Computed values

1. TiInN2 (R3m, No. 160): r2SCAN formation energy per atom -0.95 eV/atom
2. CdHgTeSe (R3m, No. 160): r2SCAN+rVV10 formation energy per atom -0.40 eV/atom